DFT results

## Ca4BiTe2Br (I4/mmm)
HSE06 results
computed band gap: 1.82 eV

## LaZn<sub>2</sub>InGe (Imm2)
HSE06 results
remark: doubtful: it includes the strain energy of another functional's geometry
formation energy: -0.47 eV per atom

## BaMgS<sub>2</sub>O<sub>8</sub> (R-3)
PBEsol results
remark: doubtful: two programs disagree under PBEsol
mean lattice thermal conductivity at 300 K: 2.077 W/(m K)
lattice thermal conductivity along the c axis at 300 K: 1.418 W/(m K)
mean lattice thermal conductivity at 300 K with a single isotope of each element: 2.084 W/(m K)

## CoIr3Sb4Te4 (R3)
PBEsol results
hole mass (harmonic mean over directions): 0.277 m_e
shear modulus (Hill average): 82.34 GPa
Young's modulus (Hill average): 204.1 GPa
highest zone-centre vibration of the computed cell: 237.9 cm⁻¹
energy of mixing from IrSbTe and CoSbTe in the P213 structure: 7.648 meV/atom
Poisson's ratio (Hill average): 0.239

## CuZnIn<sub>2</sub> (P6<sub>3</sub>/mmc)
r²SCAN results
formation energy: 0.08 eV per atom

## ScInSe<sub>2</sub>O<sub>6</sub>F<sub>2</sub> (Pm)
PBEsol results
hole mass (harmonic mean over directions): 1.638 m_e

## Mg<sub>2</sub>SeTe (P3m1), -0.5% biaxial strain in the (0001) plane
PBEsol on HSE06 bands + spin-orbit coupling results
electron mobility at 300 K (mean over directions): 298.7 cm²/(V s)
electron mobility at 300 K (in the strained plane, on average): 295.8 cm²/(V s)
electron mobility at 300 K (normal to the strained plane): 304.4 cm²/(V s)
hole mobility at 300 K (mean over directions): 35.93 cm²/(V s)
hole mobility at 300 K (in the strained plane, on average): 52.43 cm²/(V s)
hole mobility at 300 K (normal to the strained plane): 2.915 cm²/(V s)

## AgAlSnS<sub>4</sub> (I-4), -0.8% biaxial strain in the (001) plane
PBEsol results
energy relative to the unstrained cell: 0.304 meV/atom
mean in-plane stress, positive in tension: -0.266 GPa

## Mg2YCo2 (I4/mmm)
HSE06 results
lowest optical phonon at the zone centre (negative if imaginary): 107.5 cm⁻¹

## GaAlNAs (R3m)
PBEsol results
lowest optical phonon at the zone centre (negative if imaginary): 51.59 cm⁻¹

## TaMo7 (P4/mmm)
r²SCAN results
density of states within about 0.2 eV of the Fermi level: 0.486 states/eV per atom

## BAl<sub>3</sub>N<sub>3</sub>P (Amm2)
r2SCAN+rVV10 results
computed band gap: 1.19 eV

## LiHfPdIn (F-43m)
SevenNet-l3i5 (machine-learned potential) results
remark: without LO-TO splitting
highest zone-center phonon frequency: 333 cm⁻¹

## La<sub>2</sub>YF<sub>3</sub>Br<sub>6</sub> (C2/m)
rVV10 results
computed band gap: 3.33 eV

## InAl<sub>3</sub>AsSb<sub>3</sub> (P3m1)
PBEsol results
lowest optical phonon at the zone centre (negative if imaginary): 30.75 cm⁻¹

## barium metastannate (Imma)
PBEsol results
density: 7.209 g/cm³
mean distance to the nearest neighbour: 2.229 Å
lattice constant a: 5.829 Å
lattice constant b: 8.244 Å
lattice constant c: 5.829 Å
mean distance from Sn to its 6 nearest neighbours: 2.061 Å
measured: BaSnO3 (Pm-3m): density 7.24 g/cm³